DFT results

When a neutral Sr vacancy in SrPd3Si [P4/nmm] (40-atom cell) is calculated with r²SCAN, the average outward relaxation of the first-neighbor shell around the defect is -0.030 Å and the largest atomic shift in the host crystal is 0.068 Å.